DFT results

We ran LAK on r²SCAN geometries on an O atom (bonded to 2 In and 1 Ga at 1.81 to 2.15 Å) in amorphous InGaO_x (In/Ga = 2/1) (defect-free, melt-quenched sample 1) (remark: such values missed their lab check; a learned potential made the glass) and found that its ¹⁷O quadrupole coupling constant (C_Q) is 5.72 MHz. We ran ωB97M-V//ωB97X-D3(BJ) on gaseous ZrBr2⁺ (cation of: zirconium dibromide) and found that its ground-state multiplicity is 2. We ran rev-vdW-DF2 on the reaction CH3C(CH3)NCCH2* → CH3C(CH2)NCCH2* + H* on Si-terminated NiSi2(111) (remark: not checked against measurements) and found that its energy change of the surface reaction, each species adsorbed on its own is 0.08 eV. When Au on Si's site in 4H-SiC in P63mc (on the hexagonal site of Si, net spin 2 μB at charge -1 and 1 μB at charge -2) is calculated with r2SCAN (remark: from an extrapolated curve; such barriers missed their lab check, and real ones can be far lower), the ΔEb for electron capture, q = -1 (classical, from potential energy curves along the configuration coordinate) is 0.31 eV. When Ge_Te in α-diantimony tritelluride (Wyckoff position 6c, 3-fold coordinated by Sb, mean distance 3.00 Å, elemental reservoirs) is calculated with rev-vdW-DF2 with HSE06 band edges (remark: an unsure finite-size correction; not checked against measurements), the E_form (EF at midgap) is 0.62 eV and the equilibrium charge state for a mid-gap Fermi level is -2 e. When the aqueous cleavage of the Si-O bond of SiH3-OSiH3 (a cluster model of hydrogen silsesquioxane) by water (helped by H3PO4) (with 3 extra water molecules treated explicitly, 1 mol L⁻¹ etchant, direct pathway involving no adduct) is calculated with ωB97M-V/C-PCM//B3LYP-D4 (remark: this method missed its lab check), the G(reactant complex) − G(separated reactants) at 25 °C is 35.8 kJ/mol, the relative free energy of the TS (Si-O formation, Si-O cleavage and 3 H transfers, separated reactants = 0, 25 °C) is 85.0 kJ/mol and the Gibbs free energy change from the separated reactants to the product complex at 25 °C is 34.7 kJ/mol. We ran transition-state theory on PBE0-D3(BJ) on the gas-phase reaction GeMe3(NHiPr) → GeMe3(NH2) + propene (remark: not checked against measurements) and found that its lg(k∞/s⁻¹) at T = 200 °C is -15.9, its lg(k∞/s⁻¹) at T = 300 °C is -10.8 and its lg(k∞/s⁻¹) at T = 400 °C is -7.2. We ran PBEsol on MgNi2Sn in Fm-3m (r2SCAN structure) and found that its resistivity–mean free path product, constant-λ approximation is 8.17 ×10⁻¹⁶ Ω m².